TiMoGe$_{4}$ (C2/m); HSE06; volume 15.3 Å³/atom
Pt2Co3 (R-3m); PBEsol; volume 12.6 Å³/atom
YZrSb (P4/nmm); HSE06; volume 25.3 Å³/atom
BaCdBO3F (P-6); MS1; volume 15.3 Å³/atom